{"formula": "tetragonal Hf3ZrO8", "sg": "#115", "case": "under 12 GPa pressure", "xc": "MACE-MPA-0 (machine-learned potential)", "mean atomic volume [A^3/atom]": 10.7}
{"formula": "GaAl2Sb3", "sg": "I-4m2", "xc": "GGA-PBE", "bulk modulus [GPa]": 47}